crystal & symmetry & theory & result \\
\hline
Fr$_{2}$I$_{6}$KLa & Fm$\bar{3}$m & hybrid DFT (HSE06) & computed min. direct gap 4.40 eV; computed band gap with SOC 4.16 eV; computed minimum direct band gap with spin-orbit coupling 4.16 eV \\
C$_{8}$H$_{8}$Cl$_{2}$CuNO$_{2}$ & P$\bar{1}$ & hybrid DFT (HSE06) & computed min. direct gap 2.76 eV; computed band gap with SOC 2.73 eV \\
K2Sb4O11 & C2/m & hybrid DFT (HSE06) & computed min. direct gap 3.93 eV; computed band gap with SOC 3.89 eV; computed minimum direct band gap with spin-orbit coupling 3.93 eV \\
Cr$_{2}$Se$_{6}$Tl$_{2}$U & C2/m & hybrid DFT (HSE06) & computed min. direct gap 1.17 eV \\
BaNi(SeO3)2 & C2/c & r²SCAN+U & computed min. direct gap 2.80 eV \\
RaCo2F6 & P-31m & hybrid DFT (HSE06) & computed min. direct gap 4.99 eV; computed band gap with SOC 4.84 eV \\
Rb2KEuCl6 & R-3m & r²SCAN+rVV10 & computed min. direct gap 0.52 eV \\
Ag$_{2}$BaF$_{4}$ & I4$_{1}$/a & DFT (r2SCAN) & computed min. direct gap 2.07 eV \\